Simulation summary

## Ti-Ga compound Ti₂Ga (Cmcm, No. 63), (001) slab, 6.8 Å film
r2SCAN results
avg. NN distance r_NN: 2.711 Å
geometric slab thickness excluding atomic radii: 4.705 Å
shortest interatomic distance: 2.646 Å

## Ru-Co-Cu compound Ru₂CoCu (P6̄m2, No. 187), (112̄0) slab, 5.2 Å film
r2SCAN results
avg. NN distance r_NN: 2.483 Å
geometric slab thickness excluding atomic radii: 3.751 Å
shortest interatomic distance: 2.453 Å

## Nb-W-Mo compound NbW₄Mo (Amm2, No. 38), (110) slab, 7.8 Å film
r2SCAN results
avg. NN distance r_NN: 2.602 Å
geometric slab thickness excluding atomic radii: 6.355 Å
shortest interatomic distance: 2.515 Å

## AlHfNbO6 (P42nm), (100) surface, 7.0 Å film
HSE06 results
avg. NN distance r_NN: 1.876 Å
geometric slab thickness excluding atomic radii: 6.798 Å
shortest interatomic distance: 1.784 Å

## RuAl2 (I4/mmm), (101) surface, 8.8 Å film
r2SCAN results
avg. NN distance r_NN: 2.533 Å
geometric slab thickness excluding atomic radii: 7.679 Å
shortest interatomic distance: 2.513 Å

## CaAuBi2 (P4/nmm), (101) surface, 12.6 Å film
r2SCAN results
avg. NN distance r_NN: 2.973 Å
geometric slab thickness excluding atomic radii: 12.58 Å
shortest interatomic distance: 2.798 Å

## Y-In-Al compound Y₅InAl₄ (P4/mmm, No. 123), (110) slab, 10.1 Å film
r2SCAN results
avg. NN distance r_NN: 3.113 Å
geometric slab thickness excluding atomic radii: 8.174 Å
shortest interatomic distance: 3.067 Å

## Cs2Zn2STe2 (C2/m), (110) surface, 8.2 Å film
HSE06 results
avg. NN distance r_NN: 2.680 Å
geometric slab thickness excluding atomic radii: 7.745 Å
shortest interatomic distance: 2.239 Å

## (010)-oriented double perovskite La₂MnNiO₆ surface (P2₁/c, No. 14), 10.8 Å film
HSE06 results
avg. NN distance r_NN: 1.983 Å
geometric slab thickness excluding atomic radii: 10.20 Å
shortest interatomic distance: 1.784 Å

## indium zirconium fluoride (In₂ZrF₆) (C2/m, No. 12), (010) slab, 3.9 Å film
HSE06 results
avg. NN distance r_NN: 2.148 Å
geometric slab thickness excluding atomic radii: 2.650 Å
shortest interatomic distance: 2.005 Å

## thallium fluoride (TlF) (Pmmn, No. 59), (010) slab, 8.9 Å film
HSE06 results
avg. NN distance r_NN: 2.462 Å
geometric slab thickness excluding atomic radii: 6.434 Å
shortest interatomic distance: 2.454 Å

## InGaAs2 (Pmc21), (010) surface, 21.6 Å film
HSE06 results
avg. NN distance r_NN: 2.512 Å
geometric slab thickness excluding atomic radii: 19.66 Å
shortest interatomic distance: 2.460 Å

## scandium titanium nitride (ScTiN) (Pnma, No. 62), (010) slab, 9.4 Å film
r2SCAN results
avg. NN distance r_NN: 2.034 Å
geometric slab thickness excluding atomic radii: 7.928 Å
shortest interatomic distance: 1.869 Å

## (101)-oriented KGaPo₂ surface (I4/mcm, No. 140), 8.2 Å film
HSE06 results
avg. NN distance r_NN: 2.887 Å
geometric slab thickness excluding atomic radii: 6.946 Å
shortest interatomic distance: 2.555 Å

## SrAl2Te4 (I422), (100) surface, 8.2 Å film
HSE06 results
avg. NN distance r_NN: 2.735 Å
geometric slab thickness excluding atomic radii: 7.228 Å
shortest interatomic distance: 2.613 Å

## rubidium palladium phosphide (Rb₂PdP₂) (Cmcm, No. 63), (100) slab, 9.7 Å film
r2SCAN results
avg. NN distance r_NN: 2.689 Å
geometric slab thickness excluding atomic radii: 8.949 Å
shortest interatomic distance: 2.169 Å